Simulation summary

Task: estimate the r2SCAN meta-GGA result for trigonal AgCuF₆ [P312].
Answer: bulk modulus 75 GPa

Task: estimate the r2SCAN+U result for monoclinic AgNiPdF₅ [Pm].
Answer: net magnetic moment 0.0 μB per atom

Task: estimate the r2SCAN meta-GGA result for C15 titanium diberyllide.
Answer: shear modulus 119.3 GPa and Young's modulus 273 GPa

Q: What does HSE06 hybrid DFT give for monoclinic Cs₂TiS₆ [C2/c]?
A: The theoretical band gap is 2.2 eV.

Task: estimate the r2SCAN+rVV10 result for rhombohedral Ba₃Ir₂O₉ [R3̄m].
Answer: energy above competing phases -28 meV/atom

Task: estimate the r2SCAN+U result for trigonal Mn₂PdF₆ [P3̄1m].
Answer: volume 13 Å³ per atom

Q: What does r2SCAN meta-GGA give for KTi4CO4 [R-3m]?
A: The largest atomic moment is 0.80 μB, the magnetisation is 0.00 T, the size of the spin polarisation at Fermi level is 0.0 % and the lead of parallel spins over the best other order is -5 meV per magnetic atom.

Task: estimate the r2SCAN+U result for CrTiCl6 [R3].
Answer: formation energy -1.7 eV per atom

Q: What does r2SCANh give for cubic KCaSb [F4̄3m]?
A: The theoretical least direct gap is 2.41 eV and the density is 2.85 g/cm³.

Task: estimate the r2SCAN+U result for monoclinic vanadium dioxyfluoride [Cc].
Answer: volume 12 Å³ per atom

Task: estimate the r2SCAN meta-GGA result for K2Ca3Ge8 [P1].
Answer: formation energy -0.3 eV per atom

Task: estimate the r2SCAN meta-GGA result for triclinic K₆(CO₃)₂(O₂) [P1].
Answer: formation energy -1.7 eV per atom